Calculated properties

crystal	case	functional	distance from the S solute to the nearest Ru atom [Å]	distance from the S solute to the nearest Al atom [Å]	Bader charge of the sulfur solute [e]	atomic volume of the S solute (Voronoi) [Å3]
S_Ru at the Σ5 (310)[001] STGB of CsCl-type RuAl	most favorable segregation site, 1 solute per 0.84 nm²	DFT-r2SCAN	2.28	2.30	-1.03	14.2